DFT results

GaAl5N4P2 in P3m1, Ge substituting for P (next to 4 Al), 1 in 8 / DFT (r2SCAN) (remark: doubtful) / substitutional energy: 2.02 eV
SrVP2O8 in C2/m, N_O defect (site 2 of 3), 1 out of 24 / DFT (PBEsol) / substitutional energy: 4.72 eV
CaMgGe in P4/nmm, P_Ge defect, 1 out of 8 / r2SCAN+D3(BJ) / substitutional energy: -0.43 eV
Ag2PbSnCl6 in R3, Te substituting for Cl (site 1 of 2), 1 in 24 / hybrid DFT (HSE06) (remark: doubtful: it includes the strain energy of another functional's geometry) / substitutional energy: 2.13 eV
Sr2PdAg in P4/mmm, La_Sr defect, 1 out of 16 / hybrid DFT (HSE06) / substitutional energy: -0.31 eV
zinc telluride (ZnTe), P_Zn defect, 1 out of 16 / hybrid DFT (HSE06) / substitutional energy: 4.27 eV
niobium hemicarbide (Nb2C) in Pnma, W_Nb defect (site 2 of 2), 1 out of 16 / r2SCAN+SOC / substitutional energy: 0.64 eV
Ca6SnO8 in Fm-3m, Fe substituting for Sn, 1 in 4 / DFT (PBEsol) / substitutional energy: 2.11 eV
Mg3ZrCu8 in P3m1, Fe_Cu defect (site 1 of 4), 1 out of 24 / r2SCAN+rVV10 (remark: doubtful: it includes the strain energy of another functional's geometry) / substitutional energy: 0.82 eV
Bi5SbS4Te5 in P3m1, N substituting for S (site 1 of 4), 1 in 12 / HSE06+D3(BJ) (remark: doubtful) / substitutional energy: 3.25 eV
Ti2GaC MAX phase in P6_3/mmc, Pb_Ti defect, 1 out of 16 / DFT (PBEsol) / substitutional energy: 4.90 eV
Ga2B3P5 in Imm2, Si_P defect (next to 1 B), 1 out of 15 / DFT (PBEsol) / substitutional energy: 1.23 eV